{"formula": "α-cristobalite SiO2(101) slab with 4.9 single Si–OH groups per square nanometer of surface", "case": "reaction O-Y(C5H5)2* + H2O → O-Y(C5H5)(OH)* + CpH (co-reactant's ligand exchange; following O-H* + YCp3 → O-Y(C5H5)2* + CpH; the grafted Y is bonded to one O and one OH of the surface), in-plane supercell area of 1.63 nm²", "xc": "HSE06-D3(BJ)//r2SCAN+rVV10", "remark": "r2SCAN+rVV10 missed its lab check on barriers; the path ends above the lowest product, and the step's own rise may be far lower", "largest energy rise from any state to any later state along the reaction coordinate, including product desorption [eV]": 1.79}